Simulation summary

## RhPtGa2 (Fm-3m)
r2SCAN meta-GGA results
ρ_calc: 12.80 g cm⁻³
energy relative to the most stable decomposition products: 142 meV atom⁻¹
cohesive energy of the solid: 4.78 eV per atom
total density of states (TDOS) at E_F: 0.72 per eV per atom

## Mg2Zr5C4N2 (R-3m)
r2SCAN meta-GGA results
ρ_calc: 5.50 g cm⁻³
cohesive energy of the solid: 6.61 eV per atom
total density of states (TDOS) at E_F: 0.115 per eV per atom

## LiLa2MnO6 (P21/c)
r2SCAN+U results
ρ_calc: 6.32 g cm⁻³
energy relative to the most stable decomposition products: 52 meV atom⁻¹
total density of states (TDOS) at E_F: 0.57 per eV per atom

## Y4Ni2CdSn (I4/mcm)
BEEF-vdW results
ρ_calc: 5.99 g cm⁻³
total density of states (TDOS) at E_F: 1.18 per eV per atom

## caesium antimony chloride (R3m)
r2SCAN+rVV10 results
ρ_calc: 3.63 g cm⁻³
energy relative to the most stable decomposition products: 11 meV atom⁻¹
cohesive energy of the solid: 3.12 eV per atom

## SmNi4Sb (Cmmm)
r2SCAN meta-GGA results
ρ_calc: 9.21 g cm⁻³
energy relative to the most stable decomposition products: 97 meV atom⁻¹
total density of states (TDOS) at E_F: 0.73 per eV per atom

## Ca5Pd2Ge (Cmcm)
r2SCAN meta-GGA results
ρ_calc: 3.78 g cm⁻³
energy relative to the most stable decomposition products: 94 meV atom⁻¹
cohesive energy of the solid: 3.38 eV per atom
total density of states (TDOS) at E_F: 0.55 per eV per atom

## CsNO2 (P21/c)
r2SCAN+rVV10 results
ρ_calc: 3.85 g cm⁻³
energy relative to the most stable decomposition products: 1 meV atom⁻¹
cohesive energy of the solid: 3.87 eV per atom
experiment: CsNO2 (cubic, Pm-3m): density 3.5 g/cm³

## BaSr2Al2Si2 (Immm)
r2SCAN meta-GGA results
ρ_calc: 3.43 g cm⁻³
energy relative to the most stable decomposition products: 5 meV atom⁻¹
cohesive energy of the solid: 3.63 eV per atom
total density of states (TDOS) at E_F: 0.29 per eV per atom

## trigonal yttrium oxide fluoride
r2SCAN+rVV10 results
ρ_calc: 5.28 g cm⁻³
energy relative to the most stable decomposition products: -31 meV atom⁻¹
cohesive energy of the solid: 6.96 eV per atom
experiment: density 5.23 g/cm³ (rhombohedral, powder, X-ray density, X-ray diffraction)

## YCo6P4 (P-6m2), no spin
r2SCAN meta-GGA results
ρ_calc: 7.39 g cm⁻³
cohesive energy of the solid: 4.85 eV per atom
total density of states (TDOS) at E_F: 0.62 per eV per atom

## high-temperature clinoenstatite (magnesium metasilicate)
r2SCAN meta-GGA results
ρ_calc: 3.10 g cm⁻³
energy relative to the most stable decomposition products: 7 meV atom⁻¹
cohesive energy of the solid: 6.04 eV per atom
experiment: MgSiO3 (phase not stated): density 3.19 g/cm³ (monoclinic)

## Ca2Pt (P-62m)
r2SCAN meta-GGA results
ρ_calc: 5.93 g cm⁻³
energy relative to the most stable decomposition products: 13 meV atom⁻¹
cohesive energy of the solid: 4.08 eV per atom
total density of states (TDOS) at E_F: 0.39 per eV per atom

## CaAl2Si2 (P-3m1)
DFT (PBE) results
ρ_calc: 2.35 g cm⁻³
energy relative to the most stable decomposition products: -69 meV atom⁻¹
cohesive energy of the solid: 3.88 eV per atom
total density of states (TDOS) at E_F: 0.14 per eV per atom

## Tl2Cu9Se6 (P422)
r2SCAN meta-GGA results
ρ_calc: 7.57 g cm⁻³
energy relative to the most stable decomposition products: 49 meV atom⁻¹
cohesive energy of the solid: 3.39 eV per atom
total density of states (TDOS) at E_F: 0.35 per eV per atom

## K3RhF6 (P2_1/c)
r2SCAN meta-GGA results
ρ_calc: 3.33 g cm⁻³
energy relative to the most stable decomposition products: 13 meV atom⁻¹
cohesive energy of the solid: 3.95 eV per atom

## BaPd (Fm-3m)
r2SCAN+rVV10 results
ρ_calc: 6.25 g cm⁻³
cohesive energy of the solid: 3.76 eV per atom
total density of states (TDOS) at E_F: 0.026 per eV per atom

## Ge8Sb2Te11 (P-3m1)
r2SCAN+rVV10 results
ρ_calc: 6.31 g cm⁻³
energy relative to the most stable decomposition products: 36 meV atom⁻¹
cohesive energy of the solid: 3.16 eV per atom
experiment: Ge8Sb2Te11 (phase not stated): density 6 g/cm³ (crystalline state)

## Nb2TcRhAs2 (P-4m2)
r2SCAN meta-GGA results
ρ_calc: 8.41 g cm⁻³
cohesive energy of the solid: 5.59 eV per atom
total density of states (TDOS) at E_F: 0.034 per eV per atom

## Ba3PN (P2_1/c)
r2SCAN+rVV10 results
ρ_calc: 5.13 g cm⁻³
cohesive energy of the solid: 4.00 eV per atom

## PbTaF9 (C2/c)
optB86b-vdW results
ρ_calc: 5.78 g cm⁻³

## sodium magnesium hydride (R-3)
r2SCAN meta-GGA results
ρ_calc: 1.41 g cm⁻³
energy relative to the most stable decomposition products: 15 meV atom⁻¹
cohesive energy of the solid: 2.24 eV per atom

## ThSnS3 (Pnma)
r2SCAN+rVV10 results
ρ_calc: 5.92 g cm⁻³
energy relative to the most stable decomposition products: 60 meV atom⁻¹
cohesive energy of the solid: 5.36 eV per atom

## Cd2Zr3Te8 (R-3m), no spin
r2SCAN+rVV10 results
ρ_calc: 5.92 g cm⁻³
cohesive energy of the solid: 3.88 eV per atom
total density of states (TDOS) at E_F: 0.063 per eV per atom